{"compound": "Y13Gd3O24", "space_group": "C2", "method": "r2SCAN and HSE06", "remark": "signs depend on the cell's orientation", "piezoelectric coefficient d34 [pC/N]": -0.1, "piezoelectric coefficient d36 [pC/N]": 0.0}
{"compound": "CsPb(CO3)F", "space_group": "P-6m2", "system": "holes", "method": "HSE06 + SOC", "thermoelectric power (TEP) at 900 K with doping of 1e+18 per cubic centimetre [μV K⁻¹]": 677, "thermoelectric power (TEP) at 900 K with doping of 1e+19 per cubic centimetre [μV K⁻¹]": 479, "thermoelectric power (TEP) at 900 K with doping of 1e+20 per cubic centimetre [μV K⁻¹]": 284, "thermoelectric power (TEP) at 900 K with doping of 1e+21 per cubic centimetre [μV K⁻¹]": 106}
{"compound": "M'-yttrium tantalate", "space_group": "P2/c", "method": "DFT (r2SCAN)", "hole Fröhlich mass [mₑ]": 2.4, "electron Fröhlich mass [mₑ]": 1.9}
{"compound": "CaY2Te4", "space_group": "P2/m", "method": "HSE06 + SOC", "intrinsic thermopower at 600 K with a scattering rate proportional to the density of states [μV K⁻¹]": 77, "intrinsic thermopower at 900 K with a scattering rate proportional to the density of states [μV K⁻¹]": 11}
{"compound": "Sb2Se3 (antimony triselenide)", "space_group": "R-3c", "method": "r2SCAN + SOC", "remark": "The undoped crystal's own electrons and holes change the coefficient by 10 μV/K or more up to 10¹⁸ per cm³ at 300 K, up to 10¹⁹ at 600 K and up to 10²⁰ at 900 K, and the second set's often at heavier doping and lower temperature too. Those values, of which some even have their sign reversed, hang on the gap, and on giving electrons and holes the same relaxation time. r2SCAN usually makes a gap too narrow. HSE06 gives these bands a gap of 0.30 eV", "intrinsic electron or hole concentration at 300 K [cm^-3]": 1.5e+18, "intrinsic electron or hole concentration at 600 K [cm^-3]": 1.2e+19, "intrinsic electron or hole concentration at 900 K [cm^-3]": 3.3e+19}
{"compound": "C10H14B2CdCl4N2O4", "space_group": "P-1", "system": "electrons", "method": "r2SCAN + SOC", "remark": "The electrons are so heavy that they may hop rather than move in bands, which the calculation assumes", "thermoelectric power (TEP) at 900 K with doping of 1e+18 per cubic centimetre [μV K⁻¹]": -741, "thermoelectric power (TEP) at 900 K with doping of 1e+19 per cubic centimetre [μV K⁻¹]": -543, "thermoelectric power (TEP) at 900 K with doping of 1e+20 per cubic centimetre [μV K⁻¹]": -344, "thermoelectric power (TEP) at 900 K with doping of 1e+21 per cubic centimetre [μV K⁻¹]": -144}
{"compound": "V3CuO8", "space_group": "P-1", "system": "T/K = 300", "method": "DFT (r2SCAN)", "phonon frequency below which 50% of the heat is carried for a grain size of 100 nm [cm^-1]": 84, "phonon frequency below which 90% of the heat is carried for a grain size of 100 nm [cm^-1]": 269}
{"compound": "SiO2", "space_group": "C2221", "method": "DFT (r2SCAN)", "mean αL (1300 K) [10⁻⁶/K]": 2.0}
{"compound": "LaPtGe2", "space_group": "Cmcm", "method": "DFT (r2SCAN)", "La a-axis RMS displacement at 298 K [Å]": 0.081, "b-axis RMS displacement of La at 298 K [Å]": 0.081, "rms vibrational amplitude of lanthanum in the c direction at 298 K [Å]": 0.083, "Pt a-axis RMS displacement at 298 K [Å]": 0.080, "b-axis RMS displacement of Pt at 298 K [Å]": 0.077, "rms vibrational amplitude of platinum in the c direction at 298 K [Å]": 0.076}
{"compound": "Lu6WO12", "space_group": "R-3", "method": "DFT (r2SCAN)", "hole Fröhlich mass [mₑ]": 4.4, "electron Fröhlich mass [mₑ]": 6.7}
{"compound": "MnV2O6", "space_group": "C2/c", "system": "at 600 K", "method": "r2SCAN+U", "lattice thermal conductivity [W/m-K]": 1.6, "isotopically pure lattice thermal conductivity [W/m-K]": 1.6, "lattice thermal conductivity at a grain size of 100 nm [W/m-K]": 1.5, "phonon thermal diffusivity [mm²/s]": 0.59, "CV per unit volume [MJ/(m³ K)]": 2.67, "heat-capacity-weighted anharmonic phonon linewidth as a percentage of frequency": 7.9}
{"compound": "Cu11V6O26", "space_group": "P-1", "system": "at 300 K", "method": "DFT (r2SCAN)", "lattice thermal conductivity [W/m-K]": 2.0, "isotopically pure lattice thermal conductivity [W/m-K]": 2.0, "lattice thermal conductivity at a grain size of 100 nm [W/m-K]": 1.6, "phonon thermal diffusivity [mm²/s]": 0.74, "CV per unit volume [MJ/(m³ K)]": 2.76, "heat-capacity-weighted anharmonic phonon linewidth as a percentage of frequency": 3.5}
{"compound": "CaP2N4", "space_group": "Cc", "system": "at 300 K", "method": "DFT (r2SCAN)", "phonon frequency at which cumulative κ_lat reaches 50% of the total [cm^-1]": 91, "phonon frequency at which cumulative κ_lat reaches 90% of the total [cm^-1]": 412}
{"compound": "La2Hf2O7", "space_group": "P21", "method": "DFT (r2SCAN)", "εs": 30.0, "experiment": "La2Hf2O7 (phase not stated): static permittivity = 22 (298 K, 25 nm epitaxial film on Si(001), high frequency, approximate, C-V accumulation capacitance)"}
{"compound": "KErW2O8 (potassium erbium double tungstate)", "space_group": "C2/c", "system": "T/K = 600", "method": "DFT (r2SCAN)", "median mean free path of heat carriers [nm]": 4.6, "thermal-conductivity-weighted median phonon group velocity [km s⁻¹]": 2.3, "median τph (heat carriers) [ps]": 2.3}
{"compound": "beta-zinc orthoarsenite", "method": "DFT (r2SCAN)", "remark": "without LO-TO splitting", "ω_max(Γ) [cm^-1]": 812}